Computed values

ordered ZnS0.5Se0.5 (P-4m2), uniaxial strain ε = +1.2% along [001] | GW (G₀W₀@PBE) | calculated band gap 2.4 eV
ordered BeI1.25Br0.75 (P1), (001) biaxial strain, ε = -1% | PBE+D3(BJ) | calculated band gap 4.2 eV
layered hexagonal ScN | DFT-r2SCAN | calculated band gap 0.8 eV; vs measured: ScN (Fm-3m): band gap 0.9 eV
BaSrHfNbO6 (Pmmm) | PBEsol+U | calculated band gap 0.0 eV
magnesium scandium gallium oxide MgScGaO4 (R3m), +1% [0001] uniaxial strain, lateral dimensions fixed | DFT-PBE | calculated band gap 3.2 eV
CdZn3SeTe3 (P3m1), pressure: 3 GPa | HSE03 | calculated band gap 1.0 eV
CuAu-I Ga0.5Al0.5As, uniaxial strain ε = +1.5% along [100] | DFT (LDA) | calculated band gap 0.9 eV
gold copper iron arsenide AuCuFe2As2 (P-4m2) | DFT-PBE | calculated band gap 0.0 eV
TiPtSe2Te2 (P-3m1), pressure: 2 GPa | rev-vdW-DF2 | calculated band gap 0.0 eV
CrPAs (C2/m) | DFT (LDA) | calculated band gap 0.0 eV
MgI2 (R-3m) | r2SCAN+D4 | calculated band gap 3.9 eV
SiIn (I-4m2), pressure: 2 GPa | DFT-PBEsol | calculated band gap 0.0 eV
ZnO (P42/mnm) | HSE06@PBE | calculated band gap 2.6 eV; vs measured: ZnO (P63mc): band gap 3.2 eV (bulk)
Cu2Cr2PAs (P4mm) | DFT-r2SCAN | calculated band gap 0.0 eV
Zn5Se2Te3 (I-4m2), -1.5% uniaxial strain along [001] | DFT (LDA) | calculated band gap 1.1 eV
ReSTe (F-43m), (001) biaxial strain, ε = -0.75% | HSE06@PBE | calculated band gap 0.5 eV